Calculated properties

formula & symmetry & theory & result & experiment \\
\hline
trigonal MnOs$_{3}$Al$_{2}$ & P$\bar{3}$m1, #164 & r²SCAN & density 14.10 g/cm³; energy above competing phases 5 meV/atom; cohesive energy 6.17 eV/atom; states at Fermi level 0.45 per eV per atom & - \\
monoclinic Al$_{2}$Si$_{2}$O$_{7}$ & P2$_{1}$/c, #14 & r²SCAN & density 3.22 g/cm³; energy above competing phases 37 meV/atom; cohesive energy 6.43 eV/atom & Al2Si2O7 (metakaolinite): density = 2.6 g/cm³ (298 K) \\
orthorhombic NaInSb$_{4}$ & F222, #22 & r2SCAN+rVV10 & density 5.04 g/cm³; energy above competing phases 39 meV/atom; cohesive energy 2.66 eV/atom & - \\
monoclinic Cu$_{2}$Se & P2$_{1}$/c, #14 & r2SCAN+rVV10 & density 7.02 g/cm³; energy above competing phases 28 meV/atom; cohesive energy 3.78 eV/atom & Cu2Se (phase not stated): density = 6.8 g/cm³, cohesive energy = 3.34 eV per atom (heats of formation) \\